Calculated properties

Q: What does DFT (PBEsol) give for Sc$_{3}$GaP$_{4}$ [Cm, no. 8]?
A: The shear modulus (VRH average) is 7.78 GPa, the Hill Young's modulus E$_{H}$ is 22.50 GPa, the Poisson's ratio ν$_{H}$ in the Hill approximation is 0.446, the polycrystalline longitudinal elastic wave velocity v$_{l}$ is 5.283 km/s and the v$_{t}$ (polycrystal) is 1.657 km/s.

Task: estimate the CHGNet 0.3.0 (machine-learned potential) result for MnFe$_{2}$Ni [P4/mmm, no. 123] (+1% [001] uniaxial strain).
Answer: volume 11 Å³ per atom